Computed values

With r²SCAN, we obtain for RhIrTa (P63/mmc, No. 194) a density of electronic states g(E) within roughly 0.4 eV on either side of the Fermi level of 0.609 states/eV per atom.
Calculations on Au substituting for Pt in CoPtNiAl3 (P4/mmm) (1 in 8) with optPBE-vdW (remark: doubtful: the cells may differ in a second way, such as a distortion that only some of them made, so their differences needn't come from the stated change) yield a density of electronic states g(E) within roughly 0.4 eV on either side of the Fermi level of 0.419 states/eV per atom.
Calculations on the Cd(Mg) defect in Y2MgN (P63/mmc, No. 194) (1 in 8) with GGA-PBEsol yield a density of electronic states g(E) within roughly 0.4 eV on either side of the Fermi level of 0.845 states/eV per atom.
With GGA-PBEsol, we obtain for I substituting for S (next to 1 Ca and 3 Mo) in CaMo6S8 (R-3) (12.5% I) a density of electronic states g(E) within roughly 0.4 eV on either side of the Fermi level of 0.430 states/eV per atom.
Calculations on GaAlNiCoIr2Hf2 (I212121, No. 24) with TM yield a density of electronic states g(E) within roughly 0.4 eV on either side of the Fermi level of 0.448 states/eV per atom, a spin polarisation near the Fermi level of 26.97 % and a largest local magnetic moment (spin contribution) of 1.205 Bohr magnetons.
Calculations on the B(C) defect (site 5 of 6) in TiTa2Si3C6 (P3m1, No. 156) (1 in 18) with DFT-LDA yield a density of electronic states g(E) within roughly 0.4 eV on either side of the Fermi level of 0.323 states/eV per atom.
With r²SCAN, we obtain for Pt substituting for Rh in Mg3TiRh4 (P4/mmm) (1 in 16) a density of electronic states g(E) within roughly 0.4 eV on either side of the Fermi level of 0.352 states/eV per atom.
Calculations on the Al(Ti) defect (6-fold site) in alpha-Ti3C2Si (1 in 24) with DFT-LDA yield a density of electronic states g(E) within roughly 0.4 eV on either side of the Fermi level of 0.304 states/eV per atom.
Calculations on the Ga(Ge) defect in Cu2ScCaGe2 (P-3m1, No. 164) (25% Ga) with GGA-PBEsol yield a density of electronic states g(E) within roughly 0.4 eV on either side of the Fermi level of 0.377 states/eV per atom.
Calculations on the H(i)^{×} defect in SnCuPd2 (Pmmm, No. 47) (32-atom cell) with GGA-PBEsol yield a density of electronic states g(E) within roughly 0.4 eV on either side of the Fermi level of 0.445 states/eV per atom.
With GGA-PBEsol, we obtain for PbCuSm (Cmc21, No. 36) a density of electronic states g(E) within roughly 0.4 eV on either side of the Fermi level of 2.843 states/eV per atom, a spin polarisation near the Fermi level of 79.85 % and a largest local magnetic moment (spin contribution) of 5.376 Bohr magnetons.
With GGA-PBEsol, we obtain for Y4Mg5Ca (P4/mmm, No. 123) a density of electronic states g(E) within roughly 0.4 eV on either side of the Fermi level of 1.003 states/eV per atom.
With MGGAC, we obtain for Ba3Ir4Ge16 (Fmmm) a density of electronic states g(E) within roughly 0.4 eV on either side of the Fermi level of 0.413 states/eV per atom.
With LAK, we obtain for Sc4BiTe3 (Cmmm) a density of electronic states g(E) within roughly 0.4 eV on either side of the Fermi level of 0.681 states/eV per atom.
With WC, we obtain for the Ge(P)^{×} defect in AuGeP2 (I-42d, No. 122) (32-atom cell) a density of electronic states g(E) within roughly 0.4 eV on either side of the Fermi level of 0.389 states/eV per atom.
With r²SCAN, we obtain for a neutral Hf-on-Pd antisite in MgHf3Pd4 (P4/mmm) (32-atom cell) a density of electronic states g(E) within roughly 0.4 eV on either side of the Fermi level of 0.774 states/eV per atom.